DFT results

Formula	Space group	System	lab value	Method	Remark	Result
Zr2BTe	P63/mmc, hexagonal	neutral B-site vacancy, 32-atom host supercell	-	r2SCAN	-	average nearest-neighbor outward relaxation at the defect site 0.076 Å; greatest distance moved by any host atom 0.088 Å
LaCeInGe2	Cmmm	-	-	MACE-MPA-0 (machine-learned potential)	-	formation energy -0.70 eV/atom
Ca2AuGa	Amm2, orthorhombic	-	-	LDA	-	calculated band gap 0.00 eV
Ge2AlTaO6	-	Cu on the Ge site in a sheet, 1-in-6 replacement	-	TASK	-	total spin magnetic moment of the cell 1 μ_B; highest spin magnetic moment among all atomic sites 0.547 μ_B
(1 0 0)-oriented Li2RaGeSe4 surface	I-42m, tetragonal	10.5 Å thick film	-	HSE06	-	surface energy 0.36 J/m2
Mo3Se2S2Te2	Cm, monoclinic	-	-	vdW-DF2	-	calculated band gap 0.60 eV
HfSnS4	P21/m, monoclinic	2D slab, 2 ML	-	HSE06+D3	-	calculated band gap 2.19 eV
(0 0 1)-oriented KAt surface	Fm-3m, cubic	14.4 Å thick film	-	WC	-	electron affinity (EA) 2.38 eV
Ag2CdGeTeS3	P1, triclinic	-	-	PBEsol	-	formation energy -0.27 eV/atom
perovskite YbCrO3	-	-	ordered moment = 2.8 μB (for Cr, 4.2 K)	TPSSh	4f levels left out; 4f moments left out	calculated largest energy gap near the Fermi level 3.095 eV; calculated E_LUMO − E_HOMO 3.095 eV; highest spin magnetic moment among all atomic sites 2.785 μ_B
AuAg2	Fddd, orthorhombic	Pd on the Au site, 1-in-8 replacement	-	r2SCAN	-	a 5.854 Å; cell length b 5.852 Å; unit cell dimension c 24.15 Å; doped-site bond distance d_avg, averaged over the 12 nearest neighbours 2.884 Å; relative change in volume per atom -0.780 %
Ta2Te3	-	S substituting for Te (site 1 of 3) in a sheet, 1 in 18	-	HSE06	-	substitutional energy -0.94 eV
PdBiS	P213	Cl substituting for S, 1 in 8	-	PBEsol	-	substitutional energy 0.01 eV
CoPdNi2	P-6m2, hexagonal	-	-	SevenNet-0 (machine-learned potential)	-	formation energy 0.07 eV/atom
Mg2Co2Ge	C2/m, monoclinic	-	-	r2SCAN	-	electronic DOS in a window of about ±0.4 eV centered on the Fermi energy 0.554 states/eV per atom; degree of spin polarisation around EF -0.38 %; highest spin magnetic moment among all atomic sites 0.592 μ_B
(1 1 0)-oriented Sc4AgZn5 surface	P4/mmm, tetragonal	4.6 Å thick film	-	r2SCAN	-	surface energy 1.27 J/m2